Computed values

Lu$_{3}$AlC$_{2}$F$_{4}$ (Cm, monoclinic)
functional: PET-MAD-S 1.6 (machine-learned potential)
heat of formation: -2.48 eV per atom

Ir3Cu (Pmmm)
functional: DFT (r2SCAN)
intrinsic resistivity at 300 K: 11.6 μΩ·cm

KZn₂Cd₂As₃ (R3̄m)
functional: BLYP
theoretical energy band gap: 0.00 eV

ZnC$_{4}$H$_{4}$SeS$_{3}$ (P1, triclinic)
functional: DFT (r2SCAN)
remark: doubtful
m$_{e}$*: 1.93 m0